Q: What does DFT-LDA give for a B1 niobium monocarbide(110) slab (film 14.3 angstroms in thickness)?
A: The density of states at the Fermi level is 0.437 states/eV per atom.

Q: What does GGA-PBE give for the (111) surface of In in Im-3m (7.7 Å film) (remark: doubtful)?
A: The density of states at the Fermi level is 0.406 states/eV per atom.

Task: estimate the GGA-PBEsol result for the (311) surface of Co in Fm-3m (13.8 Å film) (remark: doubtful).
Answer: density of states at the Fermi level 1.187 states/eV per atom